First-principles data

| crystal | case | method | remark | result |
|---|---|---|---|---|
| CH₃C(O)CHCCCH* + O* -> CH₂C(O)CHCCCH* + OH* on Rh (100) | - | harmonic transition-state theory on r²SCAN+rVV10//rev-vdW-DF2 | the same calculation in rev-vdW-DF2 missed its lab check on barriers | log10 of the forward rate constant in s⁻¹ (200 °C, per site at unit coverages) 3.9; log10 of the forward rate constant in s⁻¹ (300 °C, per site at unit coverages) 5.3; log10 of the forward rate constant in s⁻¹ (400 °C, per site at unit coverages) 6.3; log10 of the backward rate constant in s⁻¹ (300 °C, per site at unit coverages) 3.8 |
| OH_ads → H_ads + O_ads on O-precovered Ir(211), with 9.1 × 10^14 O atoms/cm² already on the surface | supercell area of 1.09 nm² | harmonic transition-state theory on RPBE//rev-vdW-DF2 | the layer rearranges into a higher form than its reference, and a lower one may exist; the layer has a lower arrangement that the search missed; the search may have missed a lower arrangement of the layer | log10 of the forward rate constant in s⁻¹ (200 °C) 0.0; log10 of the forward rate constant in s⁻¹ (300 °C) 2.3; log10 of the forward rate constant in s⁻¹ (400 °C) 3.9 |